DFT results

BiCoTe (space group Pmn21) was studied in BEEF-vdW, where its computed band-gap energy equals 0.00 eV.

In2AgSrGe (space group I4mm) was studied in DFT (LDA), where its DOS near E_F (about ±0.2 eV) equals 0.242 states/eV per atom.

Ca2La2O2S3 (space group C2/m) was studied in MGGAC, where its conduction-band effective mass equals 0.95 m₀.

NbHf3C2Si2 (space group P3m1) was studied in DFT-PBEsol, where its V/N equals 14.7 Å3/atom.

GaYO3 (space group R32) was studied in DFT-r2SCAN (remark: doubtful), where its orientationally averaged effective hole mass (harmonic average) equals 2.014 m₀.

Within DFT-PBEsol, Mg2Zn2SeTe3 (space group P-4m2) (on the lattice of Cd2Zn2SeTe3) (remark: without LO-TO splitting) is found to have an ω_max(Γ) of 302 1/cm.

InScN2 (space group R-3m) (+2.4% biaxial strain parallel to (0001), zero out-of-plane strain) was studied in optB86b-vdW, where its ΔE vs. the undeformed cell equals 19.24 meV per atom and its average in-plane stress (tensile positive) equals 10.31 GPa.

Within DFT (LDA), wurtzite AlP (at a pressure of 1 GPa) is found to have a computed minimum vertical band gap of 2.303 eV. As measured, AlP (F-43m) at ambient pressure has a smallest direct gap of 3.56 eV (300 K).

Zn2Zr3Hf5Mg2 (space group Imm2) was studied in DFT-PBEsol, where its avg. distance from Hf to its 12 NNs equals 3.102 Å.

Pt2Ir2Ba4C3N (space group Fmmm) was studied in DFT-PBEsol, where its minimum optical phonon frequency ω_min at the Γ point (imaginary modes negative) equals 46.87 1/cm.

CoAu3 (space group R-3m) was studied in DFT (LDA), where its DOS near E_F (about ±0.2 eV) equals 0.945 states/eV per atom, its average Fermi velocity equals 3.632 10⁵ m/s, its near-E_F spin polarization equals -68.23 % and its maximum atom-resolved spin moment equals 1.755 μB.

Within WC, Mg4GeSe3S2 (space group Cm) is found to have a V/N of 20.1 Å3/atom.